First-principles data

According to GGA-PBEsol, the band of the Hf-O stretch of OH bonded to Hf (mixed with the motion of the slab's own bonds; the lower in wavenumber of 2 such; one mode per cell) at the reacting site after the step O-H* + O-Hf(OH)3* → (O)2Hf(OH)2* + H2O (earlier: HfCl4 binds at O-H and loses Cl as HCl, then H2O replaces the grafted group's Cl with OH, releasing HCl (three times)) on OH-terminated amorphous SiO2 (4.1 OH nm⁻²) (cell area 1.5 nm²) (remark: such values missed their lab check in r2SCAN+rVV10; one small patch, and a learned potential made the glass; the product may have lower forms; less sure, as it couples to atoms that were held) has a harmonic wavenumber of 602 cm-1.
According to PBEsol on HSE06 geometries, Lu on Hf's site next to Sc on Hf's site in monoclinic HfO2 [P21/c] (charge -1, spin 1/2, about C1 symmetry, nucleus: O with 2 Hf at 2.03 to 2.12 Å and 1 Sc at 2.06 Å, 2.73 Å from the atom with the most spin) (remark: this charge is never the stable one) has an isotropic ¹⁷O hyperfine coupling a of -7.21 MHz, an axial ¹⁷O hyperfine coupling b (A∥ = a + 2b) of -15.7 MHz, a quadrupole coupling eQVzz/h of ¹⁷O of -1.66 MHz and a net spin on the atom (in its Voronoi cell) of 0.102 electrons.